beta-Ga2O3 (C2/m), Se dopant on an O site, charge +1, spin 1/2, on the O site with 3 Ga at a mean 1.91 Å, about C1 symmetry, nucleus: O with 4 Ga at 1.88 to 2.14 Å, 2.98 Å from the atom with the most spin by HSE06 (remark: this charge is never the stable one) => net p spin on the atom (in its PAW sphere) 0.024 electrons